Relaxed structures from a DFT study of interstitial H at the Ga core of the Frank partial of vacancy type in GaAs (F-43m)

They can include metastable forms and reference structures, such as a clean host or a free molecule. Learned potentials proposed many of the starting structures, and made any amorphous part.

The defect in the dipole's cell (As308Ga308H, charge +3), relaxed in r2SCAN:
617
Lattice="21.3215 -21.2769 -1.8854 20.0624 21.2769 1.9412 0 0 16.0337" pbc="T T T"
Ga 26.289 -11.051 0.027
As 26.291 -8.592 0.033
Ga 28.538 -7.63 0.003
As 33.073 -7.459 0.031
Ga 7.865 -6.636 0.044
As 28.509 -5.218 0.021
Ga 24.009 -4.553 0.041
As 7.914 -4.17 0.032
Ga 30.556 -3.901 0.034
As 35.283 -3.737 0.048
Ga 10.277 -3.616 -0.031
Ga 3.353 -2.955 0.03
As 24.106 -2.117 0.038
Ga 29.554 -1.706 0.02
Ga 26.367 -1.227 0.018
As 3.496 -0.472 0.043
As 37.714 -0.356 0.049
As 19.11 -18.344 0.092
Ga 21.499 -17.584 0.094
As 21.587 -15.121 0.074
Ga 23.944 -14.345 0.06
Ga 16.957 -14.103 0.078
As 23.972 -11.882 0.051
As 17.006 -11.637 0.073
Ga 19.354 -10.954 0.067
Ga 12.439 -10.399 0.078
As 19.381 -8.503 0.066
As 12.448 -7.944 0.091
Ga 21.705 -7.762 0.054
Ga 14.82 -7.39 0.062
Ga 35.277 -6.264 0.05
As 21.708 -5.316 0.055
As 14.846 -4.957 0.063
Ga 17.195 -4.33 0.07
Ga 37.643 -2.852 0.055
As 17.245 -1.909 0.091
Ga 19.561 -1.174 0.067
Ga 12.701 -0.598 0.094
Ga 14.957 2.118 0.22
As 12.605 1.733 0.867
Ga 9.472 7.564 1.788
As 7.362 6.179 1.938
As 14.095 7.657 1.922
As 9.534 10.023 1.873
As 16.309 11.028 1.949
Ga 11.685 11.324 1.912
Ga 27.46 -14.297 2.033
As 27.475 -11.795 2.04
Ga 29.686 -10.634 2.012
As 29.76 -8.169 2.03
Ga 25.15 -7.78 2.039
Ga 31.891 -6.801 2.039
As 25.147 -5.328 2.043
Ga 27.406 -4.408 2.025
As 31.89 -4.28 2.038
As 4.505 -3.834 2.032
Ga 6.893 -3.165 2.034
Ga 34.061 -2.943 2.045
As 27.727 -1.974 2.028
Ga 22.995 -1.253 2.041
As 7.172 -0.654 2.023
As 34.079 -0.31 2.038
Ga 4.812 0.316 2.021
Ga 31.908 0.991 2.002
As 22.974 1.175 2.038
Ga 25.268 1.961 1.998
As 4.971 2.816 2.01
As 32.169 3.476 2.013
Ga 7.375 3.603 2.018
Ga 34.558 4.035 2.021
As 25.301 4.366 2.017
As 18.538 4.524 2.044
Ga 27.638 4.961 1.987
Ga 20.824 5.308 2.022
As 34.659 6.521 2.012
As 27.727 7.384 1.997
As 20.847 7.745 1.992
Ga 30.113 7.875 2.002
Ga 23.16 8.488 1.992
Ga 16.34 8.588 1.962
As 30.128 10.33 1.999
As 23.188 10.928 1.981
Ga 25.528 11.609 1.989
Ga 18.614 11.87 1.963
As 25.563 14.054 1.978
As 18.638 14.324 1.955
Ga 20.977 15.108 1.965
As 21.044 17.565 1.959
As 22.683 -18.41 2.103
Ga 17.948 -17.491 2.095
As 25.121 -15.153 2.068
As 18.068 -15.013 2.082
Ga 20.431 -14.283 2.079
As 20.482 -11.819 2.07
As 13.552 -11.331 2.072
Ga 22.819 -11.054 2.057
Ga 15.909 -10.717 2.076
As 22.841 -8.596 2.056
As 15.924 -8.266 2.077
As 8.96 -7.562 2.055
Ga 18.275 -7.627 2.071
Ga 11.312 -6.959 2.066
As 18.293 -5.189 2.075
As 11.325 -4.476 2.071
Ga 20.61 -4.459 2.061
Ga 13.736 -4.115 2.069
As 20.687 -2.022 2.061
As 13.706 -1.72 2.076
Ga 16.082 -1.075 2.083
Ga 38.951 0.454 2.054
As 16.259 1.319 2.097
Ga 18.527 2.095 2.064
Ga 13.993 5.262 2.127
As 11.57 4.744 2.535
As 12.748 1.499 3.387
As 10.853 6.879 3.662
Ga 12.899 8.276 3.904
As 12.895 10.71 3.923
As 15.149 14.251 3.944
As 17.503 17.599 3.949
Ga 26.276 -11.051 4.044
As 26.281 -8.591 4.048
As 12.449 -7.936 4.047
Ga 28.512 -7.6 4.025
As 33.078 -7.474 4.042
As 28.495 -5.199 4.038
Ga 24.01 -4.56 4.049
Ga 30.559 -3.91 4.043
Ga 3.353 -2.959 4.028
Ga 29.52 -1.735 4.004
Ga 26.363 -1.274 4.036
As 3.502 -0.477 4
Ga 1.163 0.395 3.997
As 30.563 0.455 4.012
Ga 35.359 0.52 4.041
As 26.346 1.117 4.017
Ga 15.04 2.115 4.029
As 8.555 2.61 4.045
As 35.624 3.05 4.032
Ga 3.752 3.647 3.996
As 28.759 4.179 4.017
As 21.913 4.453 4.035
Ga 31.164 4.498 4.025
Ga 24.214 5.203 4.029
Ga 17.433 5.351 4.046
As 31.222 6.952 4.014
Ga 33.593 7.487 4.019
As 24.274 7.629 3.999
As 17.44 7.782 3.986
Ga 26.615 8.279 3.99
Ga 19.735 8.592 3.995
As 26.645 10.712 3.988
As 19.749 11.038 3.974
Ga 29.02 11.256 4
Ga 15.133 11.774 3.951
Ga 22.075 11.803 3.982
As 22.12 14.256 3.972
Ga 24.473 14.973 3.982
Ga 17.468 15.131 3.956
Ga 19.872 18.4 3.957
As 19.967 20.876 3.95
As 19.112 -18.345 4.103
Ga 21.5 -17.587 4.107
As 21.585 -15.124 4.087
Ga 23.941 -14.349 4.075
Ga 16.956 -14.107 4.084
As 23.963 -11.885 4.065
As 17.006 -11.642 4.078
Ga 19.355 -10.956 4.075
Ga 12.443 -10.39 4.062
As 19.381 -8.505 4.073
Ga 21.706 -7.766 4.061
Ga 14.818 -7.372 4.087
Ga 7.858 -6.632 4.059
Ga 35.277 -6.264 4.058
As 21.708 -5.32 4.063
As 14.838 -4.934 4.096
Ga 17.191 -4.327 4.08
As 7.9 -4.162 4.063
As 35.28 -3.735 4.051
Ga 37.64 -2.85 4.063
As 24.092 -2.125 4.051
As 17.246 -1.906 4.069
Ga 19.561 -1.168 4.056
Ga 12.706 -0.786 4.135
As 37.705 -0.353 4.057
Ga 8.245 0.11 4.147
As 19.566 1.263 4.095
Ga 21.864 2.02 4.051
As 15.171 4.511 4.089
Ga 10.268 -3.641 4.177
Ga 11.025 3.089 4.248
Ga 28.606 1.835 4.348
As 10.352 -1.224 4.814
Ga 9.557 7.315 5.784
As 9.601 9.866 5.83
As 7.348 6.141 5.9
As 13.996 7.528 5.94
Ga 11.685 11.301 5.923
Ga 27.494 -14.319 6.047
As 27.49 -11.813 6.036
Ga 29.715 -10.681 5.953
As 29.774 -8.201 6.002
Ga 31.891 -6.803 6.038
Ga 27.404 -4.399 6.045
As 31.892 -4.28 6.045
As 4.469 -3.848 6.041
As 27.74 -1.966 6.044
As 34.101 -0.324 6.05
Ga 4.665 0.336 6.03
Ga 31.923 0.922 6.041
As 22.963 1.164 6.049
H 28.649 1.723 6.036
Ga 25.239 1.934 6.036
As 4.954 2.817 6
As 32.164 3.437 6.03
Ga 7.375 3.595 6.016
Ga 34.55 4.027 6.036
As 25.33 4.35 6.026
Ga 27.653 5.038 6.023
Ga 20.808 5.298 6.04
As 34.657 6.515 6.028
As 27.721 7.44 6.01
As 20.857 7.738 5.997
Ga 30.117 7.887 6.015
Ga 16.252 8.52 5.98
Ga 23.167 8.488 6
As 30.134 10.339 6.007
As 23.19 10.927 5.988
As 16.284 10.982 5.961
Ga 25.534 11.592 5.995
Ga 18.593 11.848 5.974
As 25.562 14.042 5.989
As 18.628 14.308 5.963
Ga 20.97 15.099 5.971
As 21.043 17.56 5.962
As 22.695 -18.409 6.115
Ga 17.946 -17.49 6.103
As 25.139 -15.154 6.076
As 18.065 -15.011 6.092
Ga 20.427 -14.282 6.088
As 20.48 -11.819 6.08
As 13.542 -11.31 6.08
Ga 22.815 -11.052 6.068
Ga 15.908 -10.73 6.082
As 22.839 -8.594 6.067
As 15.926 -8.284 6.079
Ga 25.147 -7.775 6.051
As 8.974 -7.57 6.061
Ga 18.274 -7.632 6.078
Ga 11.361 -7.09 6.078
As 25.146 -5.323 6.056
As 18.29 -5.195 6.081
As 11.41 -4.663 6.085
Ga 20.607 -4.465 6.067
Ga 13.746 -4.009 6.102
Ga 6.835 -3.166 6.064
Ga 34.068 -2.95 6.054
As 20.66 -2.029 6.068
As 13.857 -1.566 6.141
Ga 22.973 -1.265 6.054
Ga 16.206 -1.033 6.089
As 6.924 -0.638 6.084
Ga 38.961 0.452 6.06
As 16.057 1.372 6.135
Ga 18.388 2.11 6.08
As 18.509 4.536 6.07
Ga 13.896 5.076 6.074
As 12.102 3.443 6.382
As 10.382 -1.189 7.343
Ga 28.606 1.837 7.724
As 10.704 6.861 7.844
Ga 12.827 8.198 7.937
As 12.876 10.662 7.935
Ga 26.289 -11.052 8.044
Ga 28.537 -7.634 8.02
As 33.073 -7.46 8.05
As 28.509 -5.223 8.039
As 7.914 -4.17 8.048
Ga 30.56 -3.913 8.048
Ga 10.277 -3.616 7.985
Ga 3.353 -2.955 8.046
Ga 26.362 -1.27 8.047
Ga 8.332 0.205 7.964
Ga 1.161 0.396 8.035
As 8.585 2.819 8.045
As 35.624 3.047 8.042
Ga 3.772 3.647 8.005
As 28.758 4.184 8.035
As 21.921 4.451 8.039
Ga 31.164 4.5 8.031
Ga 24.219 5.202 8.022
As 31.222 6.954 8.022
Ga 33.589 7.502 8.027
As 24.272 7.628 8.01
As 17.449 7.782 7.981
Ga 26.614 8.276 8.026
Ga 19.742 8.589 7.99
As 26.642 10.708 8.007
As 19.75 11.034 7.979
Ga 29.015 11.253 8.01
Ga 15.112 11.758 7.956
Ga 22.074 11.798 7.988
As 15.143 14.244 7.951
As 22.111 14.25 7.979
Ga 24.46 14.962 7.986
Ga 17.465 15.129 7.963
As 17.505 17.6 7.955
Ga 19.879 18.402 7.964
As 19.993 20.879 7.957
As 19.11 -18.344 8.109
Ga 21.498 -17.584 8.111
As 21.587 -15.122 8.091
Ga 23.944 -14.345 8.077
Ga 16.957 -14.103 8.096
As 23.971 -11.883 8.068
As 17.005 -11.637 8.09
Ga 19.354 -10.955 8.084
Ga 12.439 -10.399 8.097
As 26.29 -8.594 8.05
As 19.38 -8.504 8.083
As 12.448 -7.944 8.108
Ga 21.704 -7.764 8.071
Ga 14.821 -7.39 8.079
Ga 7.865 -6.636 8.059
Ga 35.276 -6.263 8.066
As 21.705 -5.318 8.073
As 14.847 -4.957 8.08
Ga 24.006 -4.559 8.059
Ga 17.195 -4.329 8.087
As 35.28 -3.734 8.065
Ga 37.641 -2.851 8.071
As 24.091 -2.123 8.057
As 17.245 -1.909 8.108
Ga 29.521 -1.737 8.071
Ga 19.562 -1.174 8.085
Ga 12.701 -0.598 8.11
As 3.496 -0.472 8.059
As 37.706 -0.355 8.063
As 30.562 0.455 8.067
Ga 35.36 0.518 8.059
As 26.345 1.121 8.056
As 19.572 1.257 8.051
Ga 21.868 2.017 8.051
As 15.113 4.524 8.118
Ga 17.389 5.353 8.078
Ga 14.957 2.118 8.235
Ga 10.719 4.354 8.16
As 12.604 1.733 8.882
Ga 9.472 7.563 9.805
As 14.095 7.657 9.939
As 9.534 10.023 9.891
Ga 11.685 11.323 9.929
Ga 29.686 -10.634 10.029
As 29.76 -8.169 10.047
Ga 27.406 -4.408 10.041
As 4.505 -3.834 10.048
Ga 6.893 -3.165 10.05
As 27.727 -1.974 10.047
As 7.173 -0.654 10.039
Ga 4.812 0.315 10.037
As 4.971 2.816 10.027
As 32.17 3.476 10.047
Ga 7.375 3.603 10.034
Ga 34.558 4.035 10.045
As 25.302 4.366 10.04
Ga 20.824 5.308 10.042
As 7.362 6.179 9.955
As 34.659 6.521 10.033
As 27.727 7.384 10.025
As 20.847 7.745 10.008
Ga 30.113 7.875 10.03
Ga 23.16 8.488 10.011
Ga 16.34 8.587 9.978
As 30.128 10.33 10.017
As 23.188 10.928 9.996
As 16.309 11.028 9.966
Ga 25.528 11.609 10.001
Ga 18.614 11.87 9.979
As 25.563 14.054 9.992
As 18.638 14.324 9.971
Ga 20.978 15.107 9.981
As 21.045 17.565 9.975
As 22.683 -18.41 10.12
Ga 17.948 -17.492 10.112
As 25.121 -15.153 10.084
As 18.069 -15.013 10.1
Ga 20.431 -14.283 10.096
Ga 27.46 -14.297 10.05
As 20.482 -11.82 10.088
As 27.475 -11.795 10.057
As 13.55 -11.333 10.09
Ga 22.819 -11.055 10.074
Ga 15.908 -10.718 10.093
As 22.841 -8.596 10.073
As 15.924 -8.267 10.094
Ga 25.15 -7.781 10.056
As 8.96 -7.56 10.072
Ga 18.275 -7.627 10.088
Ga 11.313 -6.957 10.082
Ga 31.891 -6.801 10.057
As 25.147 -5.329 10.06
As 18.293 -5.189 10.092
As 11.326 -4.475 10.088
Ga 20.61 -4.46 10.079
As 31.89 -4.28 10.057
Ga 13.737 -4.114 10.086
Ga 34.061 -2.943 10.065
As 20.687 -2.022 10.08
As 13.705 -1.719 10.093
Ga 22.994 -1.254 10.068
Ga 16.082 -1.075 10.1
As 34.08 -0.309 10.061
Ga 38.951 0.454 10.067
Ga 31.909 0.991 10.076
As 22.974 1.175 10.066
As 16.259 1.319 10.111
Ga 25.268 1.961 10.077
Ga 18.527 2.095 10.077
As 18.538 4.524 10.06
Ga 27.639 4.961 10.065
Ga 13.993 5.262 10.143
As 11.57 4.744 10.552
As 12.748 1.499 11.402
As 10.853 6.879 11.68
Ga 12.899 8.275 11.921
As 12.895 10.71 11.941
Ga 28.513 -7.595 12.042
Ga 3.354 -2.959 12.044
As 3.502 -0.477 12.017
Ga 1.163 0.395 12.012
Ga 15.04 2.115 12.045
Ga 3.752 3.647 12.012
As 31.217 6.944 12.036
Ga 33.586 7.484 12.039
As 24.273 7.629 12.016
As 17.44 7.782 12.003
Ga 26.611 8.292 12.008
Ga 19.736 8.592 12.012
As 26.643 10.722 12.003
As 19.75 11.038 11.99
Ga 29.02 11.259 12.017
Ga 15.134 11.774 11.967
Ga 22.076 11.803 11.998
As 15.15 14.251 11.959
As 22.12 14.257 11.988
Ga 24.473 14.973 11.997
Ga 17.468 15.131 11.972
As 17.503 17.599 11.964
Ga 19.873 18.4 11.973
As 19.968 20.876 11.965
As 19.113 -18.345 12.12
Ga 21.501 -17.587 12.124
As 21.586 -15.124 12.103
Ga 23.941 -14.349 12.092
Ga 16.955 -14.108 12.101
As 23.964 -11.884 12.082
As 17.006 -11.642 12.095
Ga 26.276 -11.05 12.061
Ga 19.355 -10.956 12.092
Ga 12.444 -10.388 12.078
As 26.282 -8.59 12.065
As 19.382 -8.505 12.09
As 12.449 -7.933 12.064
Ga 21.707 -7.764 12.078
As 33.078 -7.472 12.06
Ga 14.819 -7.371 12.104
Ga 7.859 -6.63 12.076
Ga 35.278 -6.266 12.074
As 21.711 -5.317 12.08
As 28.495 -5.195 12.055
As 14.838 -4.933 12.113
Ga 24.013 -4.555 12.066
Ga 17.192 -4.327 12.097
As 7.9 -4.16 12.08
Ga 30.554 -3.899 12.057
As 35.282 -3.738 12.068
Ga 37.642 -2.851 12.079
As 24.106 -2.12 12.07
As 17.245 -1.906 12.086
Ga 29.552 -1.705 12.056
Ga 19.561 -1.168 12.075
Ga 26.368 -1.232 12.066
As 37.713 -0.355 12.072
As 30.538 0.497 12.062
Ga 35.371 0.517 12.059
As 26.404 1.149 12.063
As 19.558 1.263 12.111
Ga 21.853 2.021 12.072
As 8.555 2.61 12.062
As 35.625 3.048 12.052
As 28.743 4.125 12.063
As 15.171 4.511 12.105
As 21.914 4.455 12.053
Ga 31.134 4.487 12.059
Ga 24.219 5.201 12.061
Ga 17.433 5.351 12.062
Ga 10.268 -3.64 12.194
Ga 12.706 -0.786 12.152
Ga 8.245 0.11 12.164
Ga 11.025 3.089 12.265
As 10.352 -1.223 12.832
Ga 28.618 1.833 12.813
Ga 9.556 7.316 13.801
As 9.601 9.867 13.848
As 7.348 6.141 13.917
Ga 11.684 11.302 13.941
Ga 29.715 -10.679 13.97
As 29.774 -8.198 14.019
Ga 4.664 0.336 14.047
As 4.954 2.817 14.016
As 32.162 3.417 14.047
Ga 7.375 3.595 14.033
As 25.344 4.345 14.042
Ga 27.673 5.071 14.039
As 34.656 6.513 14.045
As 13.997 7.527 13.957
As 27.714 7.468 14.027
As 20.857 7.739 14.014
Ga 30.113 7.891 14.032
Ga 16.252 8.52 13.997
Ga 23.167 8.49 14.017
As 30.135 10.344 14.024
As 23.189 10.928 14.005
As 16.285 10.982 13.978
Ga 25.532 11.597 14.011
Ga 18.593 11.847 13.99
As 25.562 14.046 14.006
As 18.628 14.308 13.979
Ga 20.97 15.099 13.988
As 21.043 17.56 13.978
As 22.695 -18.409 14.132
Ga 17.946 -17.491 14.119
As 25.139 -15.154 14.093
As 18.066 -15.012 14.108
Ga 20.427 -14.282 14.104
Ga 27.494 -14.319 14.064
As 20.48 -11.818 14.097
As 27.49 -11.812 14.053
As 13.541 -11.312 14.096
Ga 22.816 -11.051 14.085
Ga 15.907 -10.731 14.098
As 22.84 -8.593 14.084
As 15.925 -8.285 14.096
Ga 25.148 -7.774 14.068
As 8.974 -7.567 14.078
Ga 18.274 -7.632 14.095
Ga 11.362 -7.089 14.095
Ga 31.89 -6.796 14.055
As 25.148 -5.322 14.073
As 18.29 -5.195 14.098
As 11.41 -4.662 14.102
Ga 20.607 -4.465 14.084
Ga 27.404 -4.394 14.061
As 31.89 -4.273 14.062
Ga 13.746 -4.009 14.119
As 4.468 -3.848 14.059
Ga 6.835 -3.166 14.081
Ga 34.075 -2.952 14.071
As 20.663 -2.03 14.085
As 27.747 -1.964 14.061
Ga 22.976 -1.261 14.071
Ga 16.205 -1.033 14.106
As 6.924 -0.637 14.101
As 34.131 -0.336 14.067
Ga 38.965 0.451 14.077
Ga 31.946 0.876 14.057
As 22.945 1.166 14.067
Ga 25.223 1.916 14.053
Ga 18.383 2.111 14.097
Ga 34.538 4.025 14.052
As 18.508 4.537 14.087
Ga 13.897 5.076 14.091
Ga 20.808 5.299 14.057
As 13.856 -1.565 14.158
As 16.053 1.372 14.152
As 12.101 3.444 14.399
Ga 28.618 1.835 15.288
As 10.382 -1.189 15.361
As 10.704 6.861 15.86
Ga 8.332 0.205 15.981
As 26.404 1.154 16.044
Ga 3.772 3.647 16.022
As 28.742 4.131 16.022
Ga 31.134 4.489 16.03
Ga 24.224 5.2 16.024
As 31.217 6.946 16.033
Ga 33.583 7.498 16.041
As 24.27 7.628 16.026
As 17.449 7.782 15.998
Ga 12.828 8.197 15.953
Ga 26.609 8.289 16.041
Ga 19.742 8.589 16.008
As 12.877 10.662 15.951
As 26.64 10.718 16.026
As 19.75 11.035 15.997
Ga 29.015 11.256 16.026
Ga 15.113 11.758 15.973
Ga 22.074 11.799 16.005
As 15.144 14.243 15.968
As 22.111 14.25 15.997
Ga 24.46 14.962 16.005
Ga 17.465 15.128 15.979
As 17.505 17.599 15.972
Ga 19.88 18.402 15.981
As 19.996 20.878 15.973
Ga 1.16 0.396 16.053
As 30.535 0.498 16.05
Ga 35.371 0.515 16.074
As 19.564 1.257 16.069
Ga 21.857 2.019 16.064
As 8.585 2.819 16.062
As 35.625 3.045 16.055
As 15.114 4.524 16.135
As 21.922 4.452 16.055
Ga 17.388 5.353 16.096
Ga 10.719 4.354 16.177
